## oxygen atom adsorbed on the (100) surface of rhodium, 1.7 × 10¹⁴ O atoms/cm², lowest-energy position
rev-vdW-DF2 results
maximum host-atom displacement: 0.05 Å
host strain energy E_strain: 0.06 eV

## subsurface interstitial P under the Pd(100) surface, 1.6 P atoms/nm², most stable site 2.15 to 4.3 Å deep
rev-vdW-DF2 results
maximum host-atom displacement: 0.47 Å
host strain energy E_strain: 1.51 eV

## atomic S adsorbate on the Si-terminated Mo₃Si (110) facet, 1.5 × 10¹⁴ S atoms/cm², lowest-energy position
rev-vdW-DF2 results
maximum host-atom displacement: 0.20 Å
host strain energy E_strain: 0.19 eV

## Ni/Si-terminated NiSi(111) with F at the transition state for inward diffusion, axes b < a < c, the most weakly bound atom of an adsorbed layer of 5.2 F atoms/nm² (4 per cell), with the others left on the surface, between its most stable site on the surface and that up to 2.15 Å deep
rev-vdW-DF2 results
remark: a whole plane shifted sideways, so it may depend on the slab's size; the saddle leads to a state with another adatom moved
largest F-induced displacement of a host atom (all F atoms in the cell combined): 1.23 Å
total host strain energy E_strain from all F atoms in the cell: 2.42 eV